DFT results

Q: What does optB88-vdW//rev-vdW-DF2 give for the reaction Rh(cyclo[CH2CHCHCHCHCH])(EtCp)* → Rh(EtCp)* + cyclo[CH2CHCHCHCHCH]* on Rh(100) (remark: this method puts whole depositions too far uphill; an adsorbate's ring lies on the surface, and has nearly left its metal)?
A: The energy change of the surface reaction, each species adsorbed on its own is 0.00 eV.

Q: What does rev-vdW-DF2 give for the reaction Al(CH3)F2* → AlF2* + CH3* on Al-terminated NiAl(100) (remark: this method puts whole depositions too far uphill)?
A: The energy change of the surface reaction, each species adsorbed on its own is 0.16 eV.

Task: estimate the RPBE//rev-vdW-DF2 result for the reaction Al(C2H5)3Br* → Al(C2H5)2Br* + C2H5* on Al-terminated D023-ZrAl3(110) (remark: this method puts whole depositions too far uphill).
Answer: energy change of the surface reaction, each species adsorbed on its own -0.40 eV

Q: What does RPBE//rev-vdW-DF2 give for Hf(N(CH₃)₂)2(Cp)* → Hf(N(CH₃)₂)(Cp)* + N(CH₃)₂* on the Hf/N-terminated HfN(100) surface (remark: this method puts whole depositions too far uphill)?
A: The energy change of the surface reaction, each species adsorbed on its own is -0.35 eV.